Calculated properties

Ni3AgBi (space group P-6m2) (on the lattice of Ni3InBi) was studied in DFT (LDA), where its density of states within about 0.2 eV of the Fermi level equals 0.756 states/eV per atom.